With LAK on r2SCAN geometries, we obtain for the Fd-3m germanium host with vanadium impurities at 3.12% occupancy of the Ge site (1.4×10²¹ cm⁻³) (neutral dopants in a periodic supercell, undoped r2SCAN lattice parameters, without SOC, CBM taken at L) (remark: not checked against measurements) a Fermi level below the valence band edge (undoped host with as many holes in jellium) of 0.484 eV.
With TASK on r2SCAN geometries, we obtain for the F-43m CdTe host with antimony incorporated at 6.25% of the tellurium lattice positions (9.0×10²⁰ cm⁻³) (periodic impurity array (q = 0), undoped r2SCAN+rVV10 latt. params., w/o SOC) (remark: not checked against measurements) a Fermi level below the valence band edge of 0.145 eV and a Fermi level below the conduction band edge of 1.984 eV.
Calculations on the F-43m AlP host with beryllium incorporated at 3.12% of the aluminum lattice positions (7.6×10²⁰ cm⁻³) (periodically doped with neutral impurities, r2SCAN cell parameters from before doping, excluding SOC) with TASK on r2SCAN geometries (remark: not checked against measurements) yield a Fermi level below the valence band edge of 0.129 eV and a Fermi level below the conduction band edge of 2.597 eV.
Calculations on GaP (F-43m) with Si on 1.56% of the P sites (3.9×10²⁰ cm⁻³) (periodic array of neutral dopants, at the undoped r2SCAN lattice, no spin-orbit coupling) with LAK on r2SCAN geometries (remark: not checked against measurements) yield a Fermi level below the valence band edge of 0.120 eV and a Fermi level below the conduction band edge of 2.266 eV.
With HSE06 on r2SCAN geometries, we obtain for AlSb (F-43m) with 6.25% of the Sb atoms replaced by Si (1.1×10²¹ cm⁻³) (periodic impurity array (q = 0), undoped r2SCAN+rVV10 latt. params., w/o SOC) (remark: not checked against measurements) a Fermi level below the valence band edge of 0.275 eV and a Fermi level below the conduction band edge of 1.944 eV.
With TASK on r2SCAN geometries, we obtain for the F-43m BP host with beryllium incorporated at 1.56% of the boron lattice positions (6.7×10²⁰ cm⁻³) (periodically doped with neutral impurities, r2SCAN cell parameters from before doping, excluding SOC) (remark: not checked against measurements) a Fermi level below the valence band edge (undoped host with as many holes in rigid bands) of 0.260 eV and a density of states at the Fermi level (undoped host with as many holes in rigid bands) of 4e+21 per eV per cm³.
With TASK on r2SCAN geometries, we obtain for the F-43m GaSb host with silicon incorporated at 1.56% of the antimony lattice positions (2.7×10²⁰ cm⁻³) (periodic impurity array (q = 0), undoped r2SCAN+rVV10 latt. params., w/o SOC) (remark: not checked against measurements) a Fermi level below the valence band edge of 0.174 eV and a Fermi level below the conduction band edge of 1.071 eV.
Calculations on magnesium-doped InAlP2 (P-4m2) containing 3.4×10²⁰ cm⁻³ of substitutional Mg_In (3.12% of that sublattice) (ordered alloy supercell, periodic charge-neutral doping, pristine r2SCAN lattice constants, SOC not included) with r²SCAN (remark: not checked against measurements) yield a Fermi level below the valence band edge of 0.140 eV and a Fermi level below the conduction band edge of 2.062 eV.